Calculated properties

Vacancy-mediated migration of silver in Al1 Ni1 in Pm-3m, cubic (Ni sublattice, paired with V_Ni, rich limits at the elemental references or the onset of spontaneous vacancy formation, other compounds not considered) was studied in DFT-r2SCAN (remark: this method missed its lab check; an upper bound; diffusion in real samples may be far faster), where its activation energy of diffusion with equilibrium vacancies, Ni-rich equals 3.76 eV and its activation energy of diffusion with equilibrium vacancies, Al-rich equals 2.71 eV.

Within PBEsol on r2SCAN geometries, vacancy-mediated migration of tin in Co1 Si2 in Fm-3m, cubic (Si sublattice, paired with V_Si, rich limits at the elemental references or the onset of spontaneous vacancy formation, other compounds not considered) (remark: the same calculation in r2SCAN missed its lab check; a structure wasn't relaxed in its final electronic state; diffusion in real samples may be far faster) is found to have an activation energy of diffusion with equilibrium vacancies, Co-rich of 2.73 eV and an activation energy of diffusion with equilibrium vacancies, Si-rich of 3.60 eV.

Within optB86b-vdW on r2SCAN geometries, Si migration by the vacancy mechanism in WC in P-6m2 (on W's site, paired with a vacancy of W, rich limits set by the pure elements or spontaneous vacancies, ignoring other compounds) (remark: the same calculation in r2SCAN missed its lab check; diffusion in real samples may be far faster) is found to have an activation energy of diffusion with equilibrium vacancies, W-rich of 9.21 eV and an activation energy of diffusion with equilibrium vacancies, C-rich of 8.72 eV.

Within optB86b-vdW on r2SCAN geometries, vacancy-mediated migration of platinum in Si2 Ta1 in P6_222, hexagonal (Ta sublattice, paired with V_Ta, rich limits at the elemental references or the onset of spontaneous vacancy formation, other compounds not considered) (remark: the same calculation in r2SCAN missed its lab check; an upper bound; diffusion in real samples may be far faster) is found to have an activation energy of diffusion with equilibrium vacancies, Ta-rich of 8.25 eV and an activation energy of diffusion with equilibrium vacancies, Si-rich of 6.89 eV.